Relaxed structures from a DFT study of Rh on Ga's site in Ga7AlAs8 (F-43m)

They can include metastable forms and reference structures, such as a clean host or a free molecule. Learned potentials proposed many of the starting structures, and made any amorphous part.

A periodic cell (Al4As32Ga27Rh, charge -1, atomic moments summing to 0.7 μB), relaxed in r2SCAN:
64
Lattice="0 11.3396 0 -11.3396 0 0 0 0 11.3396" pbc="T T T"
Al -5.675 0 0.011
Ga -2.823 2.837 0.029
Al -11.301 5.662 0.006
Ga -2.82 8.506 0.006
Ga -11.338 0.058 0.064
As -7.094 1.421 1.416
As -9.867 4.286 1.376
As -4.27 4.263 1.41
As -7.069 7.112 1.4
As -1.408 7.072 1.414
As -9.915 9.933 1.432
As -4.248 9.921 1.41
As -1.411 1.494 1.552
Ga -2.844 0 2.837
Ga -5.67 2.83 2.836
Rh -11.297 2.905 2.771
Ga -8.483 5.68 2.791
Ga -2.83 5.652 2.838
Ga -5.655 8.508 2.822
Ga -0.005 8.506 2.833
Ga -8.512 0.026 2.87
As -10.012 1.431 4.21
As -1.428 4.129 4.171
As -7.095 4.253 4.243
As -9.922 7.07 4.235
As -4.266 1.403 4.267
As -4.259 7.079 4.259
As -7.08 9.911 4.256
As -1.418 9.925 4.258
Ga -8.522 2.794 5.621
Ga -0.004 5.607 5.609
Al -11.323 0 5.664
Ga -2.845 2.838 5.668
Al -5.679 5.657 5.67
Ga -8.511 8.495 5.665
Ga -2.831 8.497 5.662
Ga -5.674 11.328 5.679
As -7.086 1.414 7.09
As -1.415 1.413 7.078
As -9.918 4.231 7.065
As -4.251 4.259 7.09
As -7.089 7.085 7.083
As -1.409 7.07 7.069
As -9.916 9.922 7.086
As -4.239 9.92 7.094
Ga -8.508 0.003 8.513
Ga -2.825 0.012 8.511
Ga -5.657 2.848 8.499
Ga -0.004 2.834 8.502
Ga -8.514 5.669 8.492
Ga -2.825 5.664 8.505
Ga -11.314 8.508 8.499
Ga -5.667 8.505 8.501
As -9.919 1.431 9.937
As -4.253 1.413 9.933
As -7.07 4.266 9.895
As -1.409 4.254 9.935
As -9.925 7.09 9.915
As -4.24 7.094 9.919
As -7.083 9.925 9.923
As -1.405 9.942 9.938
Ga -8.48 2.874 11.329
Ga -5.673 5.681 11.325
Ga -8.51 8.511 11.333

A periodic cell (Al4As32Ga27Rh, charge -1, atomic moments summing to 2.1 μB), relaxed in r2SCAN:
64
Lattice="0 11.3396 0 -11.3396 0 0 0 0 11.3396" pbc="T T T"
Ga -0.009 0.007 -0.001
Ga -8.511 2.857 0.012
Al -11.325 5.648 0.02
As -7.082 1.416 1.409
As -1.397 1.435 1.42
As -9.947 4.222 1.446
As -4.246 4.255 1.414
As -7.083 7.089 1.415
As -1.415 7.086 1.411
As -9.918 9.928 1.414
As -4.257 9.918 1.406
Ga -8.503 0.011 2.844
Ga -2.824 0.009 2.8
Ga -5.667 2.837 2.831
Rh -0.004 2.819 2.847
Ga -8.512 5.657 2.811
Ga -2.828 5.672 2.848
Ga -11.336 8.506 2.831
Ga -5.664 8.504 2.825
As -9.924 1.422 4.246
As -4.239 1.421 4.246
As -1.396 4.247 4.232
As -9.916 7.085 4.249
As -1.412 9.934 4.244
As -7.083 4.259 4.251
As -4.26 7.091 4.26
As -7.075 9.921 4.251
Al -11.32 0.005 5.662
Ga -5.659 0.007 5.661
Ga -8.503 2.824 5.656
Ga -2.824 2.867 5.657
Al -5.675 5.671 5.673
Ga -0.009 5.669 5.662
Ga -8.5 8.506 5.665
Ga -2.828 8.513 5.658
As -7.075 1.417 7.087
As -1.412 1.423 7.073
As -9.918 4.254 7.08
As -4.256 4.262 7.089
As -7.088 7.09 7.091
As -1.417 7.098 7.088
As -9.915 9.92 7.087
As -4.246 9.927 7.08
Ga -8.501 0.004 8.501
Ga -2.829 0.01 8.494
Ga -11.337 2.837 8.5
Ga -5.663 2.843 8.503
Ga -8.507 5.672 8.507
Ga -2.83 5.673 8.502
Ga -11.325 8.504 8.504
Ga -5.663 8.509 8.499
As -9.917 1.419 9.923
As -4.26 1.408 9.917
As -7.083 4.253 9.918
As -1.415 4.256 9.922
As -9.931 7.079 9.929
As -4.253 7.086 9.921
As -7.089 9.916 9.918
As -1.418 9.921 9.91
Ga -2.829 2.821 11.336
Ga -5.67 5.669 11.338
Ga -8.507 8.5 11.336
Ga -2.831 8.506 11.334
Al -5.675 11.333 11.335

A periodic cell (Al4As32Ga27Rh, charge +1, atomic moments summing to 0.7 μB), relaxed in r2SCAN:
64
Lattice="0 11.3396 0 -11.3396 0 0 0 0 11.3396" pbc="T T T"
Ga -11.303 0.009 -0.001
Al -11.334 5.669 -0.001
Al -5.674 11.335 0
As -7.08 1.428 1.408
As -9.942 4.227 1.438
As -4.259 4.252 1.416
As -7.084 7.09 1.404
As -1.406 7.092 1.407
As -9.92 9.916 1.418
As -4.247 9.925 1.407
As -1.393 1.442 1.48
Ga -8.503 0.016 2.799
Rh -11.336 2.829 2.837
Ga -5.667 2.832 2.837
Ga -8.497 5.677 2.826
Ga -2.824 5.673 2.797
Ga -5.664 8.505 2.813
Ga -0.004 8.507 2.835
Ga -2.843 11.328 2.85
As -9.987 1.432 4.237
As -1.39 4.186 4.225
As -7.082 4.26 4.24
As -9.916 7.093 4.242
As -4.257 1.414 4.254
As -4.248 7.075 4.257
As -7.091 9.929 4.254
As -1.42 9.915 4.252
Ga -5.667 -0.001 5.67
Ga -2.844 2.817 5.68
Ga -8.503 2.869 5.654
Ga -11.301 5.669 5.66
Al -5.673 5.667 5.671
Ga -8.499 8.505 5.671
Ga -2.836 8.504 5.664
Al -0.028 11.321 5.687
As -7.092 1.414 7.079
As -1.421 1.415 7.093
As -9.92 4.25 7.093
As -4.247 4.261 7.082
As -7.081 7.091 7.084
As -1.419 7.082 7.078
As -9.914 9.924 7.083
As -4.25 9.922 7.084
Ga -2.838 0.004 8.503
Ga -0.004 2.832 8.501
Ga -5.663 2.854 8.503
Ga -8.495 5.683 8.501
Ga -2.832 5.672 8.502
Ga -11.312 8.503 8.505
Ga -5.665 8.51 8.498
Ga -8.5 11.338 8.503
As -9.916 1.426 9.916
As -4.249 1.41 9.933
As -7.082 4.264 9.916
As -1.405 4.26 9.916
As -9.916 7.082 9.925
As -4.25 7.091 9.916
As -7.082 9.922 9.916
As -1.42 9.93 9.924
Ga -8.495 2.841 11.33
Ga -2.826 2.87 11.335
Ga -5.666 5.679 11.329
Ga -8.497 8.507 11.326
Ga -2.833 8.506 11.335

A periodic cell (Al8As64Ga55Rh, charge +2), relaxed in r2SCAN:
128
Lattice="-11.3396 0 11.3396 0 11.3396 11.3396 -11.3396 11.3396 0" pbc="T T T"
As -9.987 9.978 1.343
As -1.396 1.382 1.397
As -4.25 4.254 1.424
As -7.098 7.103 1.422
As -4.247 1.43 4.248
As -9.913 7.104 4.236
As -7.096 9.918 4.239
As -7.086 4.256 4.256
As -1.422 4.254 4.25
As -4.252 7.089 4.253
As -12.75 9.927 4.273
As -9.914 12.761 4.262
Al -5.669 5.673 5.669
Ga -8.506 8.512 5.675
Al -11.334 11.351 5.682
Ga -14.167 14.173 5.683
As -7.087 1.427 7.088
As -9.917 4.252 7.088
As -4.255 4.257 7.085
As -12.748 7.091 7.095
As -7.085 7.086 7.086
As -1.422 7.101 7.097
As -15.581 9.928 7.092
As -9.92 9.927 7.083
As -4.241 9.918 7.096
As -12.753 12.759 7.091
As -7.087 12.753 7.088
As -9.923 15.587 7.087
Ga -8.51 5.678 8.51
Ga -11.332 8.515 8.507
Ga -5.676 8.513 8.507
Ga -14.163 11.344 8.51
Ga -8.506 11.339 8.507
Ga -16.996 14.17 8.511
Ga -11.338 14.173 8.51
Ga -14.167 16.999 8.508
As -9.935 1.378 9.944
As -12.749 4.266 9.928
As -7.087 4.252 9.916
As -15.579 7.092 9.926
As -9.917 7.094 9.919
As -4.237 7.101 9.913
As -18.4 9.924 9.924
As -12.75 9.925 9.923
As -7.083 9.926 9.921
As -15.581 12.76 9.92
As -9.919 12.758 9.92
As -4.261 12.761 9.915
As -12.75 15.593 9.923
As -7.086 15.587 9.923
As -9.912 18.408 9.913
As -1.35 9.97 9.986
Rh -11.34 0.052 11.333
Al -11.338 5.693 11.336
Ga -14.166 8.515 11.341
Ga -8.506 8.515 11.334
Ga -11.335 11.344 11.337
Al -16.99 11.35 11.339
Al -5.682 11.351 11.334
Ga -14.162 14.172 11.335
Ga -8.509 14.174 11.339
Al -11.336 17.002 11.336
Ga -19.83 14.182 11.384
Ga -17.004 17.015 11.359
Ga -14.174 19.841 11.389
As -9.928 4.268 12.75
As -12.756 7.092 12.757
As -7.093 7.092 12.751
As -15.591 9.926 12.753
As -9.922 9.925 12.751
As -4.274 9.928 12.75
As -18.41 12.757 12.76
As -12.752 12.756 12.754
As -7.09 12.76 12.754
As -15.585 15.586 12.751
As -9.922 15.595 12.75
As -12.757 18.407 12.759
Ga -14.167 5.682 14.168
Ga -16.999 8.513 14.169
Ga -11.34 8.515 14.167
Ga -14.166 11.338 14.167
Ga -8.509 11.344 14.165
Ga -19.844 11.37 14.17
Ga -22.638 14.183 14.185
Ga -16.997 14.185 14.188
Ga -11.333 14.173 14.164
Ga -5.682 14.173 14.168
Ga -19.835 17.014 14.18
Ga -14.183 16.998 14.187
Ga -8.507 17.002 14.168
Ga -17.015 19.835 14.179
Ga -11.384 19.844 14.172
Ga -14.187 22.627 14.189
As -9.925 7.093 15.581
As -12.753 9.925 15.592
As -7.091 9.928 15.583
As -15.584 12.751 15.587
As -9.919 12.76 15.584
As -18.418 15.602 15.592
As -12.749 15.585 15.587
As -15.586 18.434 15.588
Ga -14.168 8.513 17.001
Ga -17.007 11.346 17.007
Al -11.34 11.351 16.991
Ga -19.824 14.188 17.013
Ga -14.185 14.185 17.001
Ga -8.51 14.171 16.999
Ga -22.658 17.016 17.01
Al -17.004 17.021 17.004
Ga -11.353 17.016 17.004
Ga -19.834 19.834 16.996
Ga -14.175 19.834 17.018
Ga -17.006 22.654 17.007
As -9.925 9.927 18.402
As -12.758 12.757 18.415
As -15.591 15.603 18.418
As -18.421 18.433 18.422
Ga -14.17 11.369 19.845
Ga -17.01 14.188 19.825
Ga -11.376 14.18 19.835
Ga -19.824 16.998 19.825
Ga -14.177 17.013 19.835
Ga -22.627 19.839 19.839
Ga -16.993 19.832 19.834
Ga -19.823 22.622 19.826
Ga -14.183 14.183 22.64
Ga -19.838 19.84 22.627
Ga -17.009 17.016 22.659

A periodic cell (Al8As64Ga55Rh, charge -2, atomic moments summing to 1.4 μB), relaxed in r2SCAN:
128
Lattice="-11.3396 0 11.3396 0 11.3396 11.3396 -11.3396 11.3396 0" pbc="T T T"
Ga -2.793 2.785 0.041
Ga -5.66 5.66 0.016
Ga -8.515 8.542 0.057
As -1.335 1.317 1.325
As -4.243 4.237 1.413
As -7.079 7.077 1.416
As -9.871 9.961 1.478
Ga -2.797 0.036 2.795
Ga -5.664 2.839 2.841
Ga -0.044 2.781 2.785
Ga -8.499 5.673 2.841
Ga -2.838 5.655 2.84
Ga -11.289 8.54 2.832
Ga -5.673 8.498 2.842
Ga -8.473 11.316 2.868
As -1.409 4.237 4.245
As -12.753 9.931 4.243
As -9.921 12.759 4.241
As -4.248 1.41 4.251
As -7.084 4.253 4.257
As -9.924 7.075 4.264
As -4.247 7.081 4.251
As -7.061 9.916 4.28
Ga -5.671 0.005 5.67
Ga -8.501 2.839 5.676
Ga -2.84 2.842 5.666
Ga -11.326 5.658 5.681
Al -5.671 5.677 5.671
Ga -0.014 5.665 5.666
Ga -14.163 8.513 5.658
Ga -8.499 8.498 5.669
Ga -2.838 8.499 5.675
Al -11.338 11.349 5.655
Ga -5.666 11.326 5.675
Ga -8.517 14.171 5.665
As -7.092 1.41 7.092
As -9.928 4.235 7.099
As -4.255 4.257 7.085
As -12.761 7.079 7.086
As -7.091 7.082 7.094
As -1.411 7.086 7.089
As -15.595 9.917 7.086
As -9.927 9.925 7.078
As -4.272 9.916 7.067
As -12.757 12.759 7.085
As -7.085 12.76 7.084
As -9.921 15.603 7.093
Ga -8.546 0.034 8.541
Ga -11.3 2.781 8.548
Ga -5.676 2.842 8.5
Ga -14.166 5.65 8.514
Ga -8.502 5.656 8.502
Ga -2.838 5.677 8.502
Ga -17.025 8.514 8.518
Ga -11.336 8.499 8.498
Ga -5.665 8.498 8.502
Ga -0.049 8.557 8.524
Ga -14.18 11.344 8.502
Ga -8.501 11.334 8.499
Ga -2.861 11.317 8.478
Ga -11.345 14.184 8.506
Ga -5.668 14.174 8.513
Ga -8.525 17.041 8.525
As -12.755 4.226 9.926
As -7.098 4.236 9.93
As -15.596 7.078 9.918
As -9.924 7.078 9.922
As -4.253 7.084 9.929
As -18.44 9.928 9.928
As -12.761 9.918 9.92
As -7.078 9.925 9.924
As -1.447 10.003 9.892
As -15.598 12.76 9.924
As -9.921 12.758 9.921
As -4.243 12.762 9.916
As -12.751 15.608 9.931
As -7.092 15.604 9.92
As -9.932 18.477 9.934
As -10.015 1.315 10.006
Ga -8.557 2.78 11.297
Al -11.346 5.653 11.335
Ga -5.677 5.664 11.327
Ga -14.185 8.499 11.343
Ga -8.501 8.501 11.332
Ga -2.815 8.557 11.289
Al -17.03 11.349 11.341
Ga -11.342 11.34 11.339
Al -5.656 11.352 11.333
Ga -14.177 14.184 11.336
Ga -8.505 14.185 11.343
Al -11.34 17.05 11.34
Rh -11.324 22.503 11.356
As -9.935 4.229 12.745
As -4.245 9.935 12.749
As -9.929 15.61 12.749
As -12.748 18.477 12.748
As -12.761 7.078 12.755
As -7.089 7.081 12.757
As -15.606 9.925 12.751
As -9.923 9.919 12.757
As -18.441 12.761 12.762
As -12.761 12.759 12.758
As -7.084 12.761 12.755
As -15.588 15.604 12.76
Ga -8.522 5.649 14.158
Ga -11.349 8.5 14.177
Ga -5.659 8.517 14.158
Ga -14.184 11.333 14.177
Ga -8.503 11.346 14.175
Ga -17.016 14.172 14.165
Ga -11.336 14.185 14.173
Ga -14.155 17.041 14.155
As -9.924 7.081 15.591
As -12.757 9.925 15.598
As -7.088 9.92 15.591
As -15.596 12.759 15.595
As -9.924 12.76 15.593
As -18.428 15.595 15.592
As -12.759 15.604 15.587
As -15.593 18.432 15.587
Ga -8.52 8.515 17.018
Al -11.347 11.351 17.019
Ga -14.166 14.173 17.011
Al -17.014 17.018 17.006
As -9.931 9.934 18.431
As -12.763 12.761 18.434
As -15.6 15.596 18.418
As -18.433 18.432 18.427

A periodic cell (Al8As64Ga55Rh, charge -1, atomic moments summing to 0.7 μB), relaxed in r2SCAN:
128
Lattice="-11.3396 0 11.3396 0 11.3396 11.3396 -11.3396 11.3396 0" pbc="T T T"
Ga -5.661 5.662 0.004
Ga -8.525 8.502 0.049
As -1.297 1.383 1.282
As -4.234 4.238 1.407
As -7.074 7.07 1.427
As -9.936 9.872 1.497
Ga -5.651 2.826 2.828
Ga -8.489 5.65 2.843
Ga -2.831 5.664 2.833
Ga -5.665 8.504 2.84
Ga -8.516 11.293 2.84
Ga -11.307 8.449 2.874
As -4.218 1.398 4.222
As -1.407 4.244 4.24
As -12.742 9.912 4.241
As -9.921 12.753 4.239
As -7.059 4.239 4.252
As -9.901 7.046 4.282
As -4.241 7.085 4.25
As -7.068 9.919 4.267
Ga -5.668 0.002 5.667
Ga -8.492 2.839 5.667
Ga -2.829 2.831 5.654
Ga -11.338 5.666 5.676
Al -5.658 5.673 5.665
Ga -0.003 5.672 5.671
Ga -14.177 8.517 5.658
Ga -8.495 8.504 5.671
Ga -2.833 8.507 5.676
Al -11.342 11.345 5.651
Ga -5.662 11.325 5.679
Ga -8.515 14.167 5.662
As -7.107 1.411 7.11
As -4.247 4.246 7.074
As -9.906 4.27 7.067
As -12.763 7.096 7.079
As -7.071 7.089 7.085
As -1.416 7.092 7.098
As -15.603 9.922 7.09
As -9.928 9.929 7.072
As -4.245 9.924 7.091
As -12.758 12.753 7.079
As -7.089 12.755 7.083
As -9.926 15.592 7.09
Ga -5.665 2.838 8.497
Ga -11.352 2.887 8.469
Ga -8.492 5.678 8.497
Ga -2.834 5.664 8.499
Ga -17.044 8.527 8.521
Ga -11.336 8.51 8.495
Ga -5.66 8.509 8.505
Ga -0.028 8.538 8.543
Ga -14.177 11.343 8.5
Ga -8.505 11.334 8.499
Ga -2.809 11.307 8.525
Ga -11.346 14.17 8.503
Ga -5.672 14.169 8.508
Ga -8.519 17.02 8.516
Ga -8.585 0.023 8.566
As -12.766 4.289 9.904
As -7.081 4.252 9.919
As -15.609 7.103 9.921
As -9.918 7.093 9.915
As -4.238 7.089 9.922
As -18.465 9.938 9.948
As -12.758 9.924 9.919
As -7.08 9.93 9.925
As -15.597 12.753 9.921
As -9.922 12.755 9.921
As -4.244 12.756 9.911
As -12.754 15.591 9.925
As -7.093 15.594 9.924
As -9.933 18.44 9.935
As -10.075 1.477 9.952
As -1.356 10.022 9.985
Ga -14.137 2.821 11.32
Ga -8.546 2.832 11.316
Al -11.343 5.684 11.333
Ga -5.666 5.677 11.339
Ga -14.182 8.512 11.343
Ga -8.501 8.51 11.336
Ga -2.795 8.536 11.31
Ga -11.34 11.341 11.341
Al -17.03 11.352 11.342
Al -5.658 11.351 11.336
Ga -14.175 14.171 11.336
Ga -8.505 14.173 11.346
Al -11.344 17.016 11.344
Rh -22.544 11.31 11.376
As -4.242 9.925 12.741
As -18.466 12.75 12.75
As -9.921 4.278 12.752
As -12.76 7.095 12.758
As -7.085 7.095 12.76
As -15.603 9.934 12.751
As -9.921 9.925 12.761
As -12.757 12.756 12.762
As -7.084 12.753 12.758
As -15.598 15.583 12.756
As -9.926 15.593 12.756
As -12.755 18.431 12.758
Ga -11.329 2.818 14.133
Ga -14.096 22.67 14.1
Ga -8.507 5.676 14.178
Ga -11.345 8.511 14.183
Ga -5.658 8.515 14.168
Ga -14.179 11.335 14.18
Ga -8.502 11.343 14.181
Ga -17.036 14.162 14.163
Ga -11.334 14.174 14.18
Ga -14.178 17.012 14.169
As -9.923 7.095 15.6
As -12.752 9.934 15.605
As -7.085 9.92 15.598
As -15.605 12.756 15.588
As -9.919 12.757 15.6
As -18.433 15.594 15.595
As -12.76 15.593 15.591
As -15.599 18.428 15.595
Ga -8.517 8.518 17.028
Al -11.345 11.358 17.028
Ga -14.184 14.173 17.01
Al -17.02 17.015 17.011
As -9.94 9.931 18.439
As -12.772 12.77 18.431
As -15.606 15.598 18.424
As -18.436 18.433 18.433
Ga -14.193 17.029 19.837

A periodic cell (Al8As64Ga55Rh, charge +1, atomic moments summing to 0.7 μB), relaxed in r2SCAN:
128
Lattice="-11.3396 0 11.3396 0 11.3396 11.3396 -11.3396 11.3396 0" pbc="T T T"
As -1.368 1.363 1.356
As -4.239 4.241 1.408
As -7.09 7.098 1.421
As -9.916 10.006 1.428
Ga -11.341 8.521 2.837
As -4.238 1.425 4.239
As -1.411 4.24 4.239
As -9.911 7.095 4.247
As -4.24 7.083 4.243
As -7.078 4.255 4.256
As -12.746 9.924 4.27
As -7.068 9.913 4.266
As -9.907 12.755 4.263
Al -5.665 5.68 5.663
Ga -8.498 8.508 5.675
Al -11.335 11.35 5.678
Ga -14.168 14.178 5.676
As -7.092 1.422 7.092
As -9.926 4.245 7.091
As -4.257 4.259 7.08
As -12.752 7.089 7.09
As -7.086 7.078 7.09
As -1.419 7.102 7.094
As -15.587 9.924 7.09
As -9.92 9.925 7.08
As -4.261 9.917 7.073
As -12.756 12.761 7.088
As -7.087 12.755 7.086
As -9.925 15.597 7.095
Ga -8.508 5.667 8.506
Ga -11.332 8.511 8.503
Ga -5.673 8.511 8.5
Ga -14.169 11.344 8.506
Ga -8.505 11.337 8.503
Ga -17 14.176 8.506
Ga -11.341 14.175 8.509
Ga -14.169 17.006 8.502
As -7.093 4.243 9.924
As -12.755 4.261 9.919
As -15.586 7.091 9.924
As -9.918 7.089 9.917
As -4.238 7.102 9.913
As -18.411 9.927 9.929
As -12.753 9.924 9.92
As -7.082 9.925 9.92
As -1.418 10.023 9.914
As -15.585 12.761 9.919
As -9.92 12.757 9.919
As -4.265 12.76 9.905
As -12.752 15.599 9.923
As -7.095 15.598 9.925
As -9.927 18.446 9.931
As -9.979 1.367 9.957
Al -11.339 5.68 11.334
Ga -19.847 8.527 11.333
Ga -14.171 8.512 11.341
Ga -8.504 8.511 11.333
Ga -11.337 11.343 11.337
Al -17 11.352 11.34
Al -5.678 11.352 11.332
Ga -14.166 14.176 11.334
Ga -8.509 14.176 11.341
Al -11.338 17.014 11.338
Rh -11.334 22.642 11.335
Ga -19.854 14.153 11.372
Ga -17.004 17.015 11.352
Ga -14.165 19.869 11.361
As -9.926 4.262 12.752
As -12.755 7.088 12.753
As -7.091 7.09 12.753
As -15.595 9.928 12.751
As -9.921 9.924 12.754
As -4.272 9.929 12.75
As -18.415 12.753 12.769
As -12.754 12.757 12.755
As -7.088 12.761 12.755
As -15.58 15.596 12.752
As -9.923 15.6 12.752
As -12.743 18.443 12.751
Ga -14.165 5.667 14.164
Ga -16.999 8.51 14.172
Ga -11.342 8.511 14.17
Ga -19.805 11.347 14.213
Ga -14.171 11.337 14.169
Ga -8.505 11.344 14.168
Ga -22.643 14.152 14.165
Ga -17.002 14.186 14.178
Ga -11.334 14.177 14.166
Ga -5.672 14.177 14.166
Ga -19.835 17.006 14.179
Ga -14.172 17.021 14.171
Ga -8.501 17.005 14.171
Ga -17.01 19.834 14.178
Ga -14.165 22.634 14.169
As -9.923 7.088 15.583
As -12.753 9.927 15.592
As -7.087 9.924 15.585
As -15.591 12.755 15.585
As -9.918 12.762 15.586
As -18.421 15.593 15.598
As -12.752 15.599 15.579
As -15.589 18.428 15.592
Ga -14.171 8.512 17
Ga -17.006 11.344 17.008
Al -11.342 11.354 16.997
Ga -19.838 14.185 17.019
Ga -14.183 14.19 16.993
Ga -8.507 14.178 17.001
Ga -22.667 17.013 17.008
Al -17.01 17.017 17.008
Ga -11.345 17.014 17.004
Ga -19.836 19.834 17
Ga -14.176 19.837 17.013
Ga -17.004 22.659 17.005
As -9.924 9.925 18.399
As -12.772 12.763 18.404
As -15.599 15.596 18.419
As -18.427 18.428 18.428
Ga -11.318 8.531 19.848
Ga -14.207 11.36 19.804
Ga -17.02 14.187 19.835
Ga -11.369 14.162 19.841
Ga -19.846 17.02 19.847
Ga -14.18 17.01 19.835
Ga -17.006 19.838 19.841
Ga -19.847 22.635 19.843
Ga -14.166 14.156 22.643
Ga -17.008 17.013 22.669

A periodic cell (Al8As64Ga55Rh), relaxed in r2SCAN with forces of up to 0.10 eV/Å left:
128
Lattice="-11.3396 0 11.3396 0 11.3396 11.3396 -11.3396 11.3396 0" pbc="T T T"
Ga -5.66 5.661 0.004
As -1.298 1.293 1.311
As -4.226 4.21 1.403
As -7.086 7.091 1.425
As -9.846 10.048 1.527
Ga -2.824 5.641 2.826
Ga -8.499 5.667 2.843
Ga -11.31 8.548 2.848
Ga -5.651 8.492 2.842
Ga -11.313 14.11 2.807
As -4.233 1.406 4.237
As -1.405 4.213 4.232
As -4.246 7.052 4.246
As -7.083 4.238 4.255
As -9.913 7.085 4.264
As -12.748 9.928 4.275
As -7.042 9.893 4.301
As -9.898 12.76 4.286
Ga -11.339 5.66 5.68
Al -5.669 5.653 5.672
Ga -0.001 5.662 5.66
Ga -14.171 8.503 5.677
Ga -8.498 8.491 5.693
Al -11.329 11.346 5.685
Ga -14.169 14.164 5.672
As -4.297 9.893 7.042
As -7.106 1.407 7.106
As -9.933 4.218 7.107
As -4.253 4.24 7.088
As -12.753 7.082 7.094
As -7.091 7.054 7.098
As -1.424 7.09 7.084
As -15.588 9.925 7.095
As -9.92 9.919 7.095
As -12.749 12.76 7.097
As -7.091 12.768 7.089
As -9.924 15.62 7.109
Ga -8.514 5.641 8.515
Ga -2.839 5.669 8.502
Ga -17.01 8.507 8.511
Ga -11.334 8.499 8.512
Ga -5.688 8.494 8.503
Ga -14.17 11.347 8.513
Ga -8.506 11.343 8.506
Ga -17.013 14.166 8.511
Ga -11.342 14.189 8.515
As -1.502 10.064 9.828
As -12.758 4.239 9.917
As -7.113 4.212 9.937
As -15.589 7.084 9.925
As -9.927 7.069 9.926
As -4.253 7.093 9.917
As -18.419 9.931 9.931
As -12.756 9.92 9.926
As -7.094 9.921 9.922
As -15.589 12.761 9.932
As -9.923 12.764 9.925
As -4.28 12.762 9.897
As -12.751 15.614 9.93
As -7.107 15.62 9.923
As -9.943 18.497 9.943
As -10.044 1.309 10.018
Al -11.341 5.648 11.338
Ga -5.68 5.662 11.336
Ga -14.171 8.499 11.346
Ga -8.511 8.498 11.334
Ga -2.827 8.564 11.308
Al -17.002 11.345 11.349
Ga -11.341 11.343 11.34
Al -5.679 11.347 11.328
Ga -2.794 14.105 11.315
Ga -14.169 14.189 11.338
Ga -8.512 14.189 11.342
Al -11.339 17.047 11.34
Rh -11.331 22.458 11.337
Ga -19.853 8.563 11.378
Ga -19.884 14.106 11.361
As -4.264 9.932 12.748
As -7.092 12.761 12.748
As -12.735 18.495 12.738
As -9.924 4.236 12.757
As -12.754 7.07 12.751
As -7.093 7.082 12.753
As -15.589 9.92 12.759
As -9.925 9.92 12.753
As -18.403 12.758 12.78
As -12.757 12.765 12.755
As -15.575 15.62 12.756
As -9.928 15.615 12.751
Ga -14.139 22.651 14.148
Ga -11.347 8.499 14.166
Ga -5.673 8.507 14.166
Ga -14.175 11.342 14.171
Ga -8.511 11.348 14.166
Ga -16.995 14.201 14.172
Ga -11.338 14.19 14.165
Ga -5.665 14.164 14.171
Ga -19.849 16.999 14.171
Ga -14.156 17.066 14.153
Ga -19.747 11.354 14.278
As -9.927 7.084 15.585
As -12.76 9.92 15.584
As -7.093 9.927 15.584
As -15.592 12.768 15.586
As -9.93 12.764 15.583
As -18.421 15.605 15.597
As -12.758 15.621 15.57
As -15.593 18.443 15.59
Ga -14.179 8.493 16.989
Ga -8.511 8.507 17.002
Al -11.352 11.348 16.993
Ga -17.009 11.353 17.009
Ga -19.844 14.204 17.029
Ga -14.179 14.205 16.984
Ga -8.51 14.165 17.011
Al -17.011 17.027 17.007
Ga -17.011 22.669 17.011
As -9.933 9.932 18.406
As -12.784 12.765 18.388
As -15.601 15.605 18.418
As -18.429 18.442 18.425
Ga -14.272 11.361 19.739
Ga -11.369 8.56 19.842
Ga -17.029 14.203 19.843
Ga -14.176 17.001 19.845
Ga -11.366 14.116 19.864
Ga -19.864 17.066 19.864
Ga -19.881 22.655 19.873
